Computed values

Compound	Symmetry	Method	Result
Ag4TiTe3S	Cm, monoclinic	PBEsol	speed of sound (shear waves, polycrystal) 1.570 km/s; ΘD (elastic) 177.4 K; hole effective mass mh* harmonically averaged over directions 0.880 m0
LiSc2O3H	Immm, orthorhombic	r2SCAN	speed of sound (shear waves, polycrystal) 5.275 km/s; ΘD (elastic) 846.8 K
WPd2	Immm	r2SCAN	speed of sound (shear waves, polycrystal) 2.772 km/s; ΘD (elastic) 375.1 K
TaNb5Si4	P4/m, tetragonal	PET-OMat-S (machine-learned potential)	speed of sound (shear waves, polycrystal) 3.598 km/s; ΘD (elastic) 472.8 K
CsCuSe	Cmcm, orthorhombic	LDA	speed of sound (shear waves, polycrystal) 1.254 km/s; ΘD (elastic) 129.9 K
ZrTiS4	Imma, orthorhombic	r2SCAN	speed of sound (shear waves, polycrystal) 3.076 km/s; ΘD (elastic) 363.3 K
TaWNiCu	Pmmm, orthorhombic	HSE12	speed of sound (shear waves, polycrystal) 2.248 km/s; ΘD (elastic) 313.4 K
LiCuHgPbTe4	I-4	PET-MAD-S 1.6 (machine-learned potential)	speed of sound (shear waves, polycrystal) 1.246 km/s; ΘD (elastic) 130.9 K